## SnPtSe4 in C2/m
optB88-vdW results
V/N: 24.9 Å^3/atom